First-principles data

Compound & System & Method & Voronoi spin population of the atom [electrons] \\
\hline
monoclinic hafnium oxide & v_O–Zr_Hf complex, charge -1, spin 1/2, on the O site with 4 Hf at a mean 2.20 Å, about C1 symmetry, nucleus: Hf with 6 O at 2.05 to 2.25 Å, 3.36 Å from the atom with the most spin & PBEsol on HSE06 geometries & 0.058 \\